r²SCAN on HSE06 geometries run on bixbyite In₂O₃, complex formed by Zn on the In site and Zn on the In site, charge -1, spin 1/2, on the In site with 6 O at a mean 2.18 Å and the In site with 6 O at a mean 2.19 Å, about C1 symmetry, nucleus: O with 1 Zn at 2.07 Å and 2 In at 2.25 Å, with the most spin (remark: this charge is never the stable one; in a test radical the isotropic part was over 25% off the all-electron value) finished: Fermi contact hyperfine coupling a_iso of ¹⁷O = -75.0 MHz, A_dip(¹⁷O) (A∥ = A_iso + 2A_dip) = -93.8 MHz
DD-PBE0 on HSE06 geometries run on monoclinic ZrO2 (space group P21/c), Ni on Zr's site, charge +2, spin 1, about C1 symmetry, nucleus: O with 1 Ni at 1.92 Å and 2 Zr at 2.38 to 2.55 Å, with the most spin (remark: a lower, rearranged state exists) finished: Fermi contact hyperfine coupling a_iso of ¹⁷O = -29.0 MHz, A_dip(¹⁷O) (A∥ = A_iso + 2A_dip) = -63.4 MHz, ¹⁷O nuclear quadrupole coupling e²Qq/h = -12.5 MHz, net spin within the atom's Voronoi cell = 0.946 electrons
PBEsol on HSE06 geometries run on HfO2 (space group Pca21), C on O's site next to interstitial H, charge 0, spin 1/2, on the O site with 3 Hf at a mean 2.10 Å, about C1 symmetry, nucleus: O with 3 Hf at 2.03 to 2.18 Å, 2.78 Å from the atom with the most spin (remark: this charge is never the stable one; the electron may be partly the host's own) finished: Fermi contact hyperfine coupling a_iso of ¹⁷O = -8.60 MHz, A_dip(¹⁷O) (A∥ = A_iso + 2A_dip) = -7.16 MHz, ¹⁷O nuclear quadrupole coupling e²Qq/h = 1.22 MHz, net spin within the atom's Voronoi cell = 0.049 electrons
r²SCAN on HSE06 geometries run on α-Al2O3 (space group R-3c), interstitial Ir, charge +2, spin 1/2, about Ci symmetry, nucleus: O with 4 Al at 1.85 to 1.99 Å, 4.68 Å from the atom with the most spin, mean of 2 alike (remark: in a test radical the isotropic part was over 25% off the all-electron value) finished: Fermi contact hyperfine coupling a_iso of ¹⁷O = -6.09 MHz, A_dip(¹⁷O) (A∥ = A_iso + 2A_dip) = -1.02 MHz
DD-PBE0 on HSE06 geometries run on rutile GeO₂, Fe on the Ge site, charge +1, spin 3/2, about D2h symmetry, nucleus: O with 3 Ge at 1.87 to 1.90 Å, 3.44 Å from the atom with the most spin, mean of 4 alike finished: Fermi contact hyperfine coupling a_iso of ¹⁷O = -1.71 MHz, A_dip(¹⁷O) (A∥ = A_iso + 2A_dip) = -0.56 MHz, ¹⁷O nuclear quadrupole coupling e²Qq/h = 8.05 MHz, net spin within the atom's Voronoi cell = 0.008 electrons
DD-PBE0 on HSE06 geometries run on monoclinic Ga₂O₃, complex formed by Fe on the Ga site and Zn on the Ga site, charge +2, spin 3, on the Ga site with 4 O at a mean 1.84 Å and the Ga site with 6 O at a mean 2.00 Å, about C1 symmetry, nucleus: O with 2 Ga at 1.91 to 2.05 Å and 1 Zn at 2.00 Å, 4.7 Å from the atom with the most spin (remark: the ground state is unsure) finished: Fermi contact hyperfine coupling a_iso of ¹⁷O = -11.7 MHz, A_dip(¹⁷O) (A∥ = A_iso + 2A_dip) = -19.2 MHz, ¹⁷O nuclear quadrupole coupling e²Qq/h = -10.0 MHz, net spin within the atom's Voronoi cell = 0.738 electrons
PBEsol on HSE06 geometries run on MgO (space group #225), complex formed by B on the Mg site and F on the O site, charge -1, spin 1/2, about Cs symmetry, nucleus: O with 5 Mg at 1.95 to 2.05 Å, 2.82 Å from the atom with the most spin finished: Fermi contact hyperfine coupling a_iso of ¹⁷O = -57.9 MHz, A_dip(¹⁷O) (A∥ = A_iso + 2A_dip) = -5.31 MHz, ¹⁷O nuclear quadrupole coupling e²Qq/h = 1.69 MHz, net spin within the atom's Voronoi cell = 0.051 electrons
HSE06 hybrid DFT run on ordered Hf₀.₅Zr₀.₅O₂ (space group #7), W on the Hf site, polar orthorhombic phase, Hf and Zr in alternate (001) planes, charge 0, spin 1, about C1 symmetry, nucleus: O with 1 W at 2.09 Å, 2 Zr at 2.16 to 2.27 Å and 1 Hf at 2.23 Å, 2.09 Å from the atom with the most spin finished: Fermi contact hyperfine coupling a_iso of ¹⁷O = 1.14 MHz, A_dip(¹⁷O) (A∥ = A_iso + 2A_dip) = 2.01 MHz, ¹⁷O nuclear quadrupole coupling e²Qq/h = 1.56 MHz, η_Q = 0.88, net spin within the atom's Voronoi cell = 0.062 electrons, net p-electron spin within the atom's projector augmented-wave sphere = 0.014 electrons
r²SCAN on HSE06 geometries run on rutile TiO₂ (space group #136), Pd on the Ti site, charge -1, spin 1/2, about D2h symmetry, nucleus: O with 3 Ti at 1.94 to 1.96 Å, 4.56 Å from the atom with the most spin, mean of 2 alike (remark: in a test radical the isotropic part was over 25% off the all-electron value) finished: Fermi contact hyperfine coupling a_iso of ¹⁷O = -2.97 MHz, A_dip(¹⁷O) (A∥ = A_iso + 2A_dip) = -1.08 MHz
HSE06 hybrid DFT run on HfSiO4 (space group I41/amd), F on O's site next to Si on Hf's site, charge 0, spin 1/2, about C1 symmetry, nucleus: O with 1 Si at 1.60 Å and 1 Hf at 2.15 Å, 2.45 Å from the atom with the most spin finished: Fermi contact hyperfine coupling a_iso of ¹⁷O = -87.9 MHz, A_dip(¹⁷O) (A∥ = A_iso + 2A_dip) = -7.86 MHz, ¹⁷O nuclear quadrupole coupling e²Qq/h = 2.61 MHz, η_Q = 0.87, net spin within the atom's Voronoi cell = 0.064 electrons, s-projected spin magnetization within the atom's PAW sphere = 0.010 electrons
HSE06 hybrid DFT run on hexagonal La2O3 (space group P-3m1), Si on La's site, charge 0, spin 1/2, about Cs symmetry, nucleus: O with 4 La at 2.33 to 2.44 Å, 2.44 Å from the atom with the most spin, mean of 2 alike (remark: this charge is never the stable one; probably depends on the cell's size) finished: Fermi contact hyperfine coupling a_iso of ¹⁷O = -2.52 MHz, A_dip(¹⁷O) (A∥ = A_iso + 2A_dip) = -4.22 MHz, ¹⁷O nuclear quadrupole coupling e²Qq/h = 1.01 MHz, η_Q = 0.83, net spin within the atom's Voronoi cell = 0.080 electrons, net p-electron spin within the atom's projector augmented-wave sphere = 0.016 electrons